compound	case	theory	remark	isotropic ²⁷Al HFCC [MHz]	²⁷Al anisotropic hyperfine constant b (A∥ = a + 2b) [MHz]
sapphire (Al2O3)	ruthenium substituting for aluminum (Ru_{Al}), charge +2, spin 3/2, about C3 symmetry, nucleus: Al with 6 O at 1.84 to 1.96 Å, 3.33 Å from the atom with the most spin, mean of 3 alike	hybrid DFT (HSE06)	the isotropic part lacks core polarization	1.61	0.82